- bare WC(0001), ending in W, ordered monolayer of the thiol C12H26S (R-SH → RS* + ½ H2, R = dodecyl), Γ = 4.55 molecules nm⁻², 1/cell: rev-vdW-DF2 number of gauche bonds in the tails 0 per cell, mean number of bonds to the surface 3 per molecule, mean bond length from the molecule's S to the surface's W 2.50 Å
- monoclinic HfO2 [P21/c], S_{O}–Ti_{Hf} complex, charge +4, at a 3-fold site of O, C1 symmetry, local vibrational mode: the 2nd highest of 2, mainly a stretch of O-S: r2SCAN (remark: its lab check passed, but had no case like this; may lie within the host's longitudinal optical band) isotope shift of the harmonic wavenumber (³⁴S in place of ³²S at the defect's S) -6.4 cm-1, isotope shift of the harmonic wavenumber (¹⁸O in place of ¹⁶O at an O 1.60 Å from the defect's S) -28.4 cm-1
- Ga DB (As_2O back-bonded) near Al2O3/In0.5Ga0.5As(001) with cation termination, 0.5 Å into the In0.5Ga0.5As from interface 1, the upper cation-terminated (001) face of In0.5Ga0.5As against Al2O3, total charge 0, reaction: Ga-H + H′2 → Ga-H′ + HH′: r2SCAN+rVV10 + transition-state theory with a kT/h prefactor (remark: one path at one site in one model; not checked against measurements) log10 of the zero-point-corrected forward rate per second (at 125 °C) -4.5, log10 of the zero-point-corrected forward rate per second (at 400 °C) 2.8, log10 of the zero-point-corrected reverse rate per second (at 125 °C) -4.0, log10 of the zero-point-corrected reverse rate per second (at 400 °C) 3.1
- CaF2 [Fm-3m], Ga migration by the interstitial mechanism, path: the lowest for long-range travel, charge +1: r2SCAN (remark: a rival form or path lies close; not checked against measurements) lowest principal value of the saddle's elastic dipole less the ground state's orientation average (positive if it expands the crystal) 0.8 eV, middle principal value of the saddle's elastic dipole less the ground state's orientation average (positive if it expands the crystal) 6.7 eV, highest principal value of the saddle's elastic dipole less the ground state's orientation average (positive if it expands the crystal) 9.7 eV
- pristine TiN(100), ordered monolayer of the amine C10H6F17N (R-NH2 → RNH2*, R = 1H,1H,2H,2H-perfluorodecyl), Γ = 2.8 molecules nm⁻², 1/cell: optB88-vdW on rev-vdW-DF2 geometries (remark: not checked against measurements; noisy by about 0.05 eV) work function of the uncoated surface 3.19 eV
- A-La2O3, Al_{La}–Y_{La} complex, charge 0, C1 but nearly Cs symmetry, local vibrational mode: the 3rd highest of 4: r2SCAN share of the mode's kinetic energy (on the defect's Al) 0.41, share of the mode's kinetic energy (on an O 1.80 Å from the defect's Al) 0.29, share of the mode's kinetic energy (on an O 1.81 Å from the defect's Al) 0.24, angle of the motion from the c axis (for the defect's Al) 87 degrees
- the aqueous cleavage of the Si-H bond of SiH(OH)2-H by OH⁻, 3 further explicit waters, etchant at 1 mol/L, associative path: DLPNO-CCSD(T)/CBS//B3LYP-D4 plus ωB97M-V/SMD solvation (remark: this method missed its lab check) Gibbs energy of the product complex relative to the separated reactants (25 °C) -102.2 kJ/mol
- an interstitial O at the 180° domain wall on (100) in polar orthorhombic (Pca21) Hf0.5Zr0.5O2, with the tetragonal pattern reversed and the polar layers in register, cations ordered in planes that alternate along c, charge -2, defect at (0, 0, 0.5) of the non-polar parent's cell, one defect per 51 Å² of wall: r2SCAN on r2SCAN+rVV10 geometries (remark: not checked against measurements; uncorrected for its images' field, which can attract the wall) size of its energy difference between the two domains 0.012 eV